rhombohedral HfPd4In3 intermetallic (space group R-3m, rhombohedral) | PBEsol+SOC | average DOS within approximately ±0.2 eV of the Fermi level: 0.485 states/eV per atom
rhombohedral Sc4RuCu2Zn intermetallic (space group R-3m, rhombohedral) | HSEsol | average DOS within approximately ±0.2 eV of the Fermi level: 0.501 states/eV per atom
orthorhombic Mn3Co3Ni2 intermetallic (space group Immm, orthorhombic), (100)-plane biaxial strain: +3% | PBEsol | average DOS within approximately ±0.2 eV of the Fermi level: 1.142 states/eV per atom | spin polarization around the Fermi energy: 25.97 % | maximum site-projected spin moment: 2.774 μ_B | strain energy per atom: 7.125 meV atom⁻¹ | average in-plane stress (tensile positive): 3.653 GPa
rhombohedral Al2Ga2N3P (space group R3m, rhombohedral), +1% biaxial strain parallel to (0001), zero out-of-plane strain | r2SCAN | average DOS within approximately ±0.2 eV of the Fermi level: 0.065 states/eV per atom | strain energy per atom: 2.587 meV atom⁻¹ | average in-plane stress (tensile positive): 3.311 GPa